## MgZnO2 in Pmn21, orthorhombic
SevenNet-0+D3(BJ) (machine-learned potential) results
E_form: -2.11 eV atom⁻¹

## L11 NiCu
vdW-DF2 results
E_form: 0.02 eV atom⁻¹

## FeCoB2 in Imma, orthorhombic
PET-OMat-S (machine-learned potential) results
E_form: -0.36 eV atom⁻¹

## PdNiGeSi in Pmn21
DFT-LDA results
E_form: -0.48 eV atom⁻¹